tetragonal YLuPAsO₈ (I4̄m2, No. 119) by PET-OMAD-S (machine-learned potential) -> lowest optical phonon at the zone centre (negative if imaginary) 100.0 cm⁻¹